Simulation summary

Compound & Space group & Case & Functional & Remark & Result \\
\hline
C & Fd-3m, cubic & substitutional Te on the C site at the (111) intrinsic stacking fault, charge state 0 & HSE06 on r2SCAN geometries (VASP) & not checked against measurements; a lower structure may be missing & segregation energy at the site closest to the fault plane (negative = bound) -1.113 eV \\
AlSb & F-43m, cubic & substitutional Sb on the Al site at the (111) intrinsic stacking fault, charge state 0 & r2SCAN (VASP) & not checked against measurements & segregation energy at the site closest to the fault plane (negative = bound) -0.189 eV; change in the fault energy per 1% of sites (of the Al sites, estimated for a dilute random solution) -2.7 mJ/m² \\
Ti & P6_3/mmc, hexagonal & Pt_Ti at the unstable stacking fault along the 1/3[-12-10] slip path on (10-10) & PBEsol on r2SCAN geometries & not checked against measurements & segregation energy at the site closest to the fault plane (negative = bound) -0.072 eV; E_seg at the most stable site near the fault, negative for binding -0.297 eV \\
single Pd-for-Co substitution 0.1 Å under the mixed Co–Si termination of CoSi(100) & - & - & BEEF-vdW on rescaled rev-vdW-DF2 geometries & the same calculation in rev-vdW-DF2 missed its lab check on pure metals & solute segregation energy (zero at the corresponding site 4.3 Å deep, negative where this site is more stable) -1.40 eV \\